First-principles data

the (11-20) Al2CTe surface [R3m] (3.6 Å thin film) was studied in PBEsol, where its ionization potential equals 5.06 eV.